TiGeO4 (space group Cmmm, No. 65), (010) facet, 9.8 Å film; vdW-DF2 (remark: doubtful: it includes the strain energy of another functional's geometry); surface energy: 1.1 J/m2
zinc-blende Si0.5Ge0.5; DFT-PBE; longitudinal speed of sound in a polycrystal: 6.265 km/s; transverse speed of sound in a polycrystal: 3.854 km/s; elastic Debye temperature: 451.1 K